| compound | case | functional | remark | result |
|---|---|---|---|---|
| amorphous In-Ga-Zn oxide (In:Ga:Zn = 2:1:2) | O atom (of a hydroxyl; neighbours Zn at 2.03 Å (which has 5 O), Zn at 2.20 Å (4 O), In at 2.28 Å (5 O); H at 0.968 Å; 0.97 Å from the defect) at interstitial H (charge +1; as a hydroxyl; nearest metals Zn at 2.5 Å, Zn at 2.6 Å, In at 2.8 Å, In at 2.8 Å and In at 3.2 Å) | LAK on r²SCAN geometries | such values missed their lab check; a learned potential made the glass; includes a lasting rearrangement of the glass | C_Q(¹⁷O) -6.20 MHz; quadrupole asymmetry parameter η 0.45 |
| a-InGaZnO (In:Ga:Zn = 3:1:2) | O atom (bonded to 4 In; 2.58 Å from the defect) at interstitial H (charge +1; as a hydroxyl; nearest metals In at 2.5 Å, Ga at 2.5 Å, In at 2.6 Å, In at 2.7 Å and Zn at 2.8 Å) | LAK on r²SCAN geometries | such values missed their lab check; a learned potential made the glass | C_Q(¹⁷O) -2.16 MHz |
| amorphous gallium zinc oxide with an atomic Ga:Zn ratio of 1:5 | O atom (bonded to 4 Zn; 3.13 Å from the defect) at an O vacancy holding two H (charge 0; as two H on metals; the missing O was bonded to 4 Zn; nearest metals Zn at 2.0 Å, Zn at 2.1 Å, Zn at 2.4 Å, Zn at 2.8 Å and Zn at 2.9 Å) | r²SCAN | such values missed their lab check; a learned potential made the glass; includes a lasting rearrangement of the glass | C_Q(¹⁷O) 2.07 MHz; quadrupole asymmetry parameter η 0.45 |
| a-InGaZnO (In:Ga:Zn = 2:1:3) | O atom (bonded to 1 Ga and 4 Zn; 2.95 Å from the defect) at an O vacancy (charge +2; the missing O was bonded to 1 In, 1 Ga and 2 Zn; nearest metals Zn at 2.1 Å, Zn at 2.3 Å, In at 2.4 Å, Ga at 2.4 Å and Zn at 3.3 Å) | LAK on r²SCAN geometries | such values missed their lab check; a learned potential made the glass | C_Q(¹⁷O) 1.29 MHz |
| amorphous gallium zinc oxide with an atomic Ga:Zn ratio of 1:1 | O atom (bonded to 1 Ga and 2 Zn at 1.80 to 1.94 Å), defect-free, quenched sample 3 | LAK on r²SCAN geometries | such values missed their lab check; a learned potential made the glass | C_Q(¹⁷O) 4.86 MHz |
| amorphous Ga-Zn oxide (Ga:Zn = 2:1) | O atom (bonded to 3 Ga; 3.52 Å from the defect) at an O vacancy holding one H (charge +1; as H on metal; the missing O was bonded to 3 Ga; nearest metals Ga at 1.7 Å, Ga at 2.1 Å, Ga at 3.0 Å, Ga at 3.0 Å and Zn at 3.1 Å) | HSE06 on r²SCAN geometries | such values missed their lab check; a learned potential made the glass | C_Q(¹⁷O) 5.52 MHz |
| a-InGaZnO (In:Ga:Zn = 3:2:1) | O atom (bonded to 1 Ga and 3 Zn at 1.85 to 2.20 Å), defect-free, quenched sample 6 | r²SCAN with semicore states | such values missed their lab check; a learned potential made the glass; the sign means little, as η is near 1 | C_Q(¹⁷O) -3.20 MHz |
| a-InGaZnO (In:Ga:Zn = 2:3:1) | O atom (bonded to 4 In; 3.87 Å from the defect) at an O vacancy (charge 0; the missing O was bonded to 2 In, 1 Ga and 1 Zn; nearest metals Zn at 1.4 Å, In at 1.8 Å, In at 2.3 Å, Ga at 2.7 Å and Ga at 3.8 Å) | HSE06 on r²SCAN geometries | such values missed their lab check; a learned potential made the glass; the sign means little, as η is near 1 | C_Q(¹⁷O) 2.89 MHz |
| amorphous In-Ga oxide (In:Ga = 1:1) | O atom (bonded to 1 In and 2 Ga; 3.07 Å from the defect) at an O vacancy (charge +2; the missing O was bonded to 2 In and 1 Ga; nearest metals In at 1.9 Å, In at 2.3 Å, Ga at 2.6 Å, Ga at 3.1 Å and In at 3.2 Å) | HSE06 on r²SCAN geometries | such values missed their lab check; a learned potential made the glass | C_Q(¹⁷O) 5.98 MHz |
| a-InGaZnO (In:Ga:Zn = 1:3:2) | O atom (bonded to 1 In, 1 Ga and 2 Zn; 3.74 Å from the defect) at interstitial H (charge +1; as a hydroxyl; nearest metals Ga at 2.5 Å, Ga at 2.5 Å, Ga at 3.3 Å, Zn at 3.4 Å and Ga at 3.5 Å) | r²SCAN | such values missed their lab check; a learned potential made the glass; the sign means little, as η is near 1 | C_Q(¹⁷O) -2.00 MHz; quadrupole asymmetry parameter η 0.92 |
| a-InGaZnO (In:Ga:Zn = 2:1:1) | O atom (bonded to 2 In and 1 Ga; to 3 In and 1 Ga without the defect; 3.12 Å from the defect) at interstitial H (charge -1; as a hydroxyl; nearest metals Ga at 2.2 Å, Zn at 2.3 Å, In at 2.4 Å, In at 3.0 Å and In at 3.0 Å) | LAK on r²SCAN geometries | such values missed their lab check; a learned potential made the glass; it may ionize in a larger cell; metals trap two of the electrons, and in HSE06 such forms are almost never as stable as charge +1; the sign means little, as η is near 1 | C_Q(¹⁷O) -4.00 MHz |
| amorphous-phase In₂O₃ | O atom (bonded to 4 In; 2.68 Å from the defect) at an O vacancy (charge +2; the missing O was bonded to 4 In; nearest metals In at 2.3 Å, In at 2.5 Å, In at 2.5 Å, In at 2.7 Å and In at 3.7 Å) | LAK on r²SCAN geometries | such values missed their lab check; a learned potential made the glass | C_Q(¹⁷O) 2.81 MHz |